Calculated properties

DFT-PBE gives orthorhombic AlNbO$_4$ (Cmcm) an energy of formation of -2.69 eV per atom.

DFT-PBE gives tetragonal SrAu$_2$O$_2$ (I4$_1$/amd) an energy of formation of -1.10 eV per atom.

HSEsol gives orthorhombic Li$_3$AuS$_2$ (Ibam) an energy of formation of -1.14 eV per atom.

r2SCAN+rVV10 gives Zr2Mn4ZnN2 (I4mm) an energy of formation of -0.85 eV per atom.

DFT-HSE06 gives CsHg2GaF6 (I-4) an energy of formation of -2.08 eV per atom.

r2SCAN+rVV10 gives tetragonal ThZr$_5$Cd$_2$ (P4/mmm) an energy of formation of -0.03 eV per atom.

DFT-r2SCAN gives monoclinic B$_5$CN (C2) an energy of formation of -0.35 eV per atom.

DFT-r2SCAN predicts that orthorhombic Gd$_2$CuAuGe$_2$ (Pmn2$_1$) has an energy of formation of -0.79 eV per atom.

DFT-r2SCAN predicts that orthorhombic NaNiV$_2$O$_6$ (Immm) has an energy of formation of -2.17 eV per atom.

r2SCAN+rVV10 gives tetragonal AgBi$_2$O$_2$I$_3$ (I4/mmm) an energy of formation of -0.86 eV per atom.

DFT-r2SCAN predicts that orthorhombic Cs$_2$KAlP$_2$ (Ibam) has an energy of formation of -0.65 eV per atom.

In the lab, CsBrO3 (R3m) shows a formation enthalpy of -374.5 kJ/mol (single crystal, 298 K). DFT-PBE gives rhombohedral CsBrO$_3$ (R3m) an energy of formation of -0.64 eV per atom.